Computed values

1. CaMo6Te6 [P-6]: r2SCAN+rVV10 Vzz(Ca) -0.33 ×10²¹ V/m², (Vxx − Vyy)/Vzz at the Ca site 0.00, absolute value of the nuclear quadrupole coupling constant of calcium 0.330 MHz, maximum calcium nuclear quadrupole resonance (NQR) frequency 0.071 MHz
2. La2(CN2)NCl [Cmmm]: r2SCAN Vzz(C) -4.00 ×10²¹ V/m², (Vxx − Vyy)/Vzz at the C site 0.05, Vzz(Cl) 1.47 ×10²¹ V/m², (Vxx − Vyy)/Vzz at the Cl site 0.06, absolute value of the nuclear quadrupole coupling constant of chlorine 2.91 MHz, maximum chlorine nuclear quadrupole resonance (NQR) frequency 1.45 MHz
3. Mo3AuN [Pm-3m]: r2SCAN Vzz(Mo) -11.6 ×10²¹ V/m², (Vxx − Vyy)/Vzz at the Mo site 0.00, absolute value of the nuclear quadrupole coupling constant of molybdenum 6.18 MHz, maximum molybdenum nuclear quadrupole resonance (NQR) frequency 1.85 MHz, Vzz(Au) 0.00 ×10²¹ V/m², Vzz(N) 0.00 ×10²¹ V/m²
4. Cs2LiTaSe4 [Fddd]: r2SCAN+rVV10 Vzz(Cs) 6.33 ×10²¹ V/m², (Vxx − Vyy)/Vzz at the Cs site 0.84, absolute value of the nuclear quadrupole coupling constant of cesium 0.525 MHz, maximum cesium nuclear quadrupole resonance (NQR) frequency 0.104 MHz, Vzz(Li) -0.047 ×10²¹ V/m², (Vxx − Vyy)/Vzz at the Li site 0.40
5. NaCaAcBr6 [P-31c]: r2SCAN+rVV10 Vzz(Na) 0.115 ×10²¹ V/m², (Vxx − Vyy)/Vzz at the Na site 0.00, absolute value of the nuclear quadrupole coupling constant of sodium 0.290 MHz, maximum sodium nuclear quadrupole resonance (NQR) frequency 0.145 MHz, Vzz(Ca) 0.22 ×10²¹ V/m², (Vxx − Vyy)/Vzz at the Ca site 0.00
6. Rb2Mg3Br8 [C2/m]: r2SCAN+rVV10 Vzz(Rb) -4.71 ×10²¹ V/m², (Vxx − Vyy)/Vzz at the Rb site 0.20, absolute value of the nuclear quadrupole coupling constant of rubidium 15.2 MHz, maximum rubidium nuclear quadrupole resonance (NQR) frequency 7.65 MHz
7. TlNiCo3O8 [C2/m]: r2SCAN+U Vzz(Tl) -44.9 ×10²¹ V/m², (Vxx − Vyy)/Vzz at the Tl site 0.39, Vzz(Ni) 1.27 ×10²¹ V/m², (Vxx − Vyy)/Vzz at the Ni site 0.55, absolute value of the nuclear quadrupole coupling constant of nickel 4.96 MHz, maximum nickel nuclear quadrupole resonance (NQR) frequency 2.60 MHz
8. Ni6Ge2As [P-62m]: r2SCAN Vzz(Ge) 8.54 ×10²¹ V/m², (Vxx − Vyy)/Vzz at the Ge site 0.00, absolute value of the nuclear quadrupole coupling constant of germanium 40.5 MHz, maximum germanium nuclear quadrupole resonance (NQR) frequency 6.75 MHz, Vzz(As) -3.09 ×10²¹ V/m², (Vxx − Vyy)/Vzz at the As site 0.00
9. RhSb [Pnma]: r2SCAN Vzz(Rh) -1.14 ×10²¹ V/m², (Vxx − Vyy)/Vzz at the Rh site 0.60, Vzz(Sb) 13.4 ×10²¹ V/m², (Vxx − Vyy)/Vzz at the Sb site 0.73, absolute value of the nuclear quadrupole coupling constant of antimony 176 MHz, maximum antimony nuclear quadrupole resonance (NQR) frequency 48.7 MHz
10. CuZn2MnS4 [I-42m]: r2SCAN Vzz(S) -0.99 ×10²¹ V/m², (Vxx − Vyy)/Vzz at the S site 0.28, absolute value of the nuclear quadrupole coupling constant of sulfur 1.66 MHz, maximum sulfur nuclear quadrupole resonance (NQR) frequency 0.843 MHz
11. Bi2GeO5 [C2/c]: r2SCAN Vzz(Ge) -1.83 ×10²¹ V/m², (Vxx − Vyy)/Vzz at the Ge site 0.52, absolute value of the nuclear quadrupole coupling constant of germanium 8.68 MHz, maximum germanium nuclear quadrupole resonance (NQR) frequency 1.41 MHz
12. NiCoAsO6 [P-31c]: r2SCAN+U Vzz(Ni) 0.30 ×10²¹ V/m², (Vxx − Vyy)/Vzz at the Ni site 0.00, absolute value of the nuclear quadrupole coupling constant of nickel 1.19 MHz, maximum nickel nuclear quadrupole resonance (NQR) frequency 0.596 MHz, Vzz(Co) 10.7 ×10²¹ V/m², (Vxx − Vyy)/Vzz at the Co site 0.00
13. TiNb2Sb [Ama2]: r2SCAN Vzz(Ti) -1.59 ×10²¹ V/m², (Vxx − Vyy)/Vzz at the Ti site 0.01, absolute value of the nuclear quadrupole coupling constant of titanium 9.48 MHz, maximum titanium nuclear quadrupole resonance (NQR) frequency 2.03 MHz, Vzz(Sb) 0.67 ×10²¹ V/m², (Vxx − Vyy)/Vzz at the Sb site 0.36
14. Y3Zn3Ga2 [Cmcm]: r2SCAN Vzz(Ga) 3.61 ×10²¹ V/m², (Vxx − Vyy)/Vzz at the Ga site 0.02, absolute value of the nuclear quadrupole coupling constant of gallium 14.9 MHz, maximum gallium nuclear quadrupole resonance (NQR) frequency 7.47 MHz
15. ordered Ni3Sb0.5As0.5 [P4/mmm]: r2SCAN Vzz(Sb) 1.06 ×10²¹ V/m², (Vxx − Vyy)/Vzz at the Sb site 0.00, absolute value of the nuclear quadrupole coupling constant of antimony 13.9 MHz, maximum antimony nuclear quadrupole resonance (NQR) frequency 4.16 MHz, Vzz(As) -0.89 ×10²¹ V/m², (Vxx − Vyy)/Vzz at the As site 0.00
16. Ag6Se2S [C2/c]: r2SCAN Vzz(Se) 5.94 ×10²¹ V/m², (Vxx − Vyy)/Vzz at the Se site 0.45, Vzz(S) -4.31 ×10²¹ V/m², (Vxx − Vyy)/Vzz at the S site 0.58, absolute value of the nuclear quadrupole coupling constant of sulfur 7.23 MHz, maximum sulfur nuclear quadrupole resonance (NQR) frequency 3.81 MHz
17. Nb12ZnAl3 [Pmmm]: r2SCAN Vzz(Zn) -0.40 ×10²¹ V/m², (Vxx − Vyy)/Vzz at the Zn site 0.95, absolute value of the nuclear quadrupole coupling constant of zinc 1.19 MHz, maximum zinc nuclear quadrupole resonance (NQR) frequency 0.316 MHz
18. Cu3GeSe4 [I-42m]: r2SCAN Vzz(Ge) -0.01 ×10²¹ V/m², Vzz(Se) 28.0 ×10²¹ V/m², (Vxx − Vyy)/Vzz at the Se site 0.03
19. Sr2NiGe [R3m]: r2SCAN+rVV10 Vzz(Ni) 3.51 ×10²¹ V/m², (Vxx − Vyy)/Vzz at the Ni site 0.00, absolute value of the nuclear quadrupole coupling constant of nickel 13.8 MHz, maximum nickel nuclear quadrupole resonance (NQR) frequency 6.88 MHz, Vzz(Ge) 3.96 ×10²¹ V/m², (Vxx − Vyy)/Vzz at the Ge site 0.00
20. Ag8In4Ga [Pmm2]: r2SCAN Vzz(Ga) -7.55 ×10²¹ V/m², (Vxx − Vyy)/Vzz at the Ga site 0.26, absolute value of the nuclear quadrupole coupling constant of gallium 31.2 MHz, maximum gallium nuclear quadrupole resonance (NQR) frequency 15.8 MHz
21. Ba3AgFe2O9 [P-3m1]: r2SCAN+U Vzz(Ag) -0.77 ×10²¹ V/m², (Vxx − Vyy)/Vzz at the Ag site 0.00, Vzz(Fe) 0.51 ×10²¹ V/m², (Vxx − Vyy)/Vzz at the Fe site 0.00
22. RbSnPSe4 [P21/m]: r2SCAN+rVV10 Vzz(Rb) 2.72 ×10²¹ V/m², (Vxx − Vyy)/Vzz at the Rb site 0.79, absolute value of the nuclear quadrupole coupling constant of rubidium 8.77 MHz, maximum rubidium nuclear quadrupole resonance (NQR) frequency 4.82 MHz, Vzz(Sn) 8.41 ×10²¹ V/m², (Vxx − Vyy)/Vzz at the Sn site 0.17
23. Zr2Zn2Ga [Cmmm]: r2SCAN Vzz(Zr) -7.46 ×10²¹ V/m², (Vxx − Vyy)/Vzz at the Zr site 0.20, absolute value of the nuclear quadrupole coupling constant of zirconium 31.7 MHz, maximum zirconium nuclear quadrupole resonance (NQR) frequency 9.45 MHz, Vzz(Zn) 3.58 ×10²¹ V/m², (Vxx − Vyy)/Vzz at the Zn site 0.83
24. cubic vacancy-ordered double perovskite rubidium hexaiodotellurate: r2SCAN+rVV10 Vzz(Rb) 0.00 ×10²¹ V/m², Vzz(Te) 0.00 ×10²¹ V/m², Vzz(I) 59.5 ×10²¹ V/m², (Vxx − Vyy)/Vzz at the I site 0.00, absolute value of the nuclear quadrupole coupling constant of iodine 989 MHz, maximum iodine nuclear quadrupole resonance (NQR) frequency 297 MHz